- Cu2S3SeSiZn in Cm, (010)-oriented surface, 7.4 Å film: GGA-PBEsol conduction band minimum below the vacuum level 3.95 eV
- terbium oxide telluride in I4/mmm, (101)-oriented surface, 3.7 Å film: HSE03 (remark: doubtful: this k-mesh is coarse for a metal) conduction band minimum below the vacuum level 1.56 eV
- Eu2IP in R-3m, (11-20)-oriented surface, 4.3 Å film: r²SCAN conduction band minimum below the vacuum level 2.03 eV
- Cd2HgSeTe2 in Cmc21, (010)-oriented surface, 3.9 Å film: GGA-PBEsol conduction band minimum below the vacuum level 3.86 eV